With r2SCAN+rVV10, we obtain for LiSeH·H₂O (space group C2/m, No. 12) an O–H nearest-neighbor distance of 0.99 Å, a H–Se nearest-neighbor distance of 1.47 Å and a Li–O nearest-neighbor distance of 2.05 Å.